r²SCAN gives rhombohedral SrO (space group R-3m) a calculated density of 5.03 g/cm3, a decomposition energy (negative if stable) of 39 meV atom⁻¹ and a cohesive energy Ec of 5.25 eV/atom. When SrO (Fm-3m) is measured, the density is 5.02 g/cm³. When SrO (rock salt, Fm-3m) is measured, the cohesive energy is 239.8 kcal/mol.
r²SCAN predicts that hexagonal Co4Th7Ge3Si6 (space group P-6) has a volume of 20.6 Å^3/atom.
r2SCAN+rVV10 predicts that tetragonal TlTc2Mo7 (space group P4/nmm) (spin-restricted) has a calculated density of 10.92 g/cm3, a cohesive energy Ec of 5.68 eV/atom and a N(EF) of 0.556 per eV per atom.
r²SCAN gives hexagonal PbZr16C8Te7 (space group P-6m2) a calculated density of 7.54 g/cm3, a decomposition energy (negative if stable) of 25 meV atom⁻¹, a cohesive energy Ec of 6.33 eV/atom and a N(EF) of 0.24 per eV per atom.